| Crystal | Space group | System | Functional | Remark | Result |
|---|---|---|---|---|---|
| Ti2In2N | R-3m | (10-11) surface plane, film 8.1 angstroms in thickness | HSE06 | - | DOS within ~0.2 eV of EF 0.390 states/eV per atom |
| Mg2LaAu4Zn | R-3m | (10-10) surface plane, film 6.5 angstroms in thickness | HSE06 | - | DOS within ~0.2 eV of EF 0.310 states/eV per atom |
| Au2Ag3 | Immm | - | PBEsol | - | DOS within ~0.2 eV of EF 0.259 states/eV per atom |
| TiPdAl | P63/mmc | (10-10) surface plane, film 7.7 angstroms in thickness | r2SCAN+SOC | - | DOS within ~0.2 eV of EF 0.927 states/eV per atom |
| ScCu3Ga2 | P63/mmc | (10-10) surface plane, film 3.6 angstroms in thickness | LDA | doubtful | DOS within ~0.2 eV of EF 0.724 states/eV per atom |
| Rh7Pt2 | P-31m | (0001) surface, 6.6 Å film | mBEEF | - | DOS within ~0.2 eV of EF 1.704 states/eV per atom |
| Fe3Co2 | I4/mmm | (001) surface plane, film 7.0 angstroms in thickness | BEEF-vdW | - | DOS within ~0.2 eV of EF 1.313 states/eV per atom; degree of spin polarisation around EF -74.97 %; max. atomic spin moment ms 2.928 Bohr magnetons |
| platinum (Pt) | - | film with its surfaces parallel to the (111) planes, ca. 9 Å thick, outermost platinum exchanged for cobalt | r2SCAN | - | DOS within ~0.2 eV of EF 1.046 states/eV per atom; degree of spin polarisation around EF -66.51 %; max. atomic spin moment ms 2.114 Bohr magnetons |
| PtGaAl4 | I41/amd | (110) surface plane, film 4.2 angstroms in thickness | PBEsol | - | DOS within ~0.2 eV of EF 0.381 states/eV per atom |
| LaSb | P4/mmm | (110) surface, 8.8 Å film | MGGAC | doubtful | DOS within ~0.2 eV of EF 0.421 states/eV per atom |
| MgY2Au | P4/mmm | (110) surface plane, film 7.8 angstroms in thickness | AM05 | - | DOS within ~0.2 eV of EF 1.082 states/eV per atom |
| Sc2NiGa | - | film with its surfaces parallel to the (110) planes, ~9 Å thick, indexed on the ordered crystal's axes, outermost Ni replaced by Co | HISS | - | DOS within ~0.2 eV of EF 0.606 states/eV per atom |